At the r2SCAN+rVV10 level, the (010) surface of orpiment (As2S3) (space group P21/c) (ending in S over S and As) shows a cleavage energy of 20.7 meV/Å² and a tensile surface stress averaged over directions of 0.0 N/m.

According to r2SCAN+rVV10, a (0001)-oriented surface of Bi6GeSe10 (space group R-3m, no. 166) (Se termination above Bi, Se, Bi, Se, Se, Bi, Se and Ge) has a cleavage energy of 19.2 meV/Å² and a tensile surface stress averaged over directions of 0.2 N/m.

At the r2SCAN+rVV10 level, a (10-1)-oriented surface of Sn2S3 (space group P21/m, no. 11) (SnS termination above S) shows a cleavage energy of 21.9 meV/Å² and a tensile surface stress averaged over directions of 0.3 N/m.

At the r2SCAN+rVV10 level, the (100) surface of C4H4CdN4O6 (space group P21/c) (ending in half a plane of O over N, O, O, O, H, H, half a plane of O and H) shows a cleavage energy of 24.2 meV/Å², a filled surface states above valence top of 0.44 eV and a tensile surface stress averaged over directions of 0.0 N/m.